At the r2SCAN+rVV10//rev-vdW-DF2 level, the reaction H2O* + O* → 2 OH* on Si-terminated tetragonal MoSi2(112) precovered with 14.5 O per nm² (A = 1.24 nm²) (remark: not checked against measurements; the surface itself rearranges; the layer rearranges into a lower form than its reference; the layer has a lower arrangement that the search missed; may include a further rebuilding of the surface) shows a ΔE_rxn (species adsorbed separately) of 0.09 eV.